amorphous InGaZnO4 with a low mass density of 5.53 g cm⁻³, O atom (bonded to 1 In, 2 Ga and 1 Zn; 3.46 Å from the defect) at an O vacancy holding two H (charge +2; as one H on metal and a hydroxyl; the missing O was bonded to 1 In and 2 Ga; nearest metals Ga at 1.7 Å, In at 2.2 Å, Ga at 2.5 Å, Zn at 3.0 Å and Ga at 3.5 Å) by r2SCAN (remark: not checked against measurements; a learned potential made the glass; without the cell's charged background, about 0.2 eV higher per unit of positive charge; with the core hole its sign may differ) => ΔEB(O 1s, initial state) with respect to the pristine-film O average 0.52 eV, initial-state O 1s core-level binding energy shift relative to the same atom in the defect-free structure 0.13 eV
amorphous mixed oxide of indium, gallium and zinc in the atomic proportions 4:2:3, O atom (bonded to 2 In, 1 Ga and 1 Zn at 1.96 to 2.14 Å), defect-free, quenched sample 6 by HSE06 on r2SCAN geometries (remark: such values missed their lab check; a learned potential made the glass) => ¹⁷O NMR quadrupolar coupling parameter C_Q 1.94 MHz
bixbyite In2O3 in No. 206, (Si_In + O_i) complex, charge +1, on the In site with 6 O at 2.13 to 2.23 Å, atom: Si with 5 O at 1.70 to 1.93 Å, part of the defect by r2SCAN => ground-state q_Bader(Si) 3.17 e
solid Ta(C9H20N3)(NMe2)4 (C9H20N3 has SMILES CCN=C([N-]C(C)(C)C)N(C)C), molecular crystal, space group P21/c, 4 formula units per primitive cell by r2SCAN-D4//rev-vdW-DF2 (remark: the same calculation in rev-vdW-DF2 missed its lab check on differences between like compounds; melting and decomposition are ignored; this method overstates metal-organics' vapor pressures, on average over tenfold) => log10 VP (Pa, 25 °C) -2.0, log10 VP (Pa, 125 °C) 2.7, log10 VP (Pa, 175 °C) 4.3, log10 VP (Pa, 225 °C) 5.5, sublimation point at 1 Torr 382 K